FeGa6Ge2 (P-62m, no. 189) | HSE06 hybrid DFT | bulk modulus 84 GPa
CdCrRh2 (P4/mmm, no. 123) | PET-OMat-S (machine-learned potential) | bulk modulus 111 GPa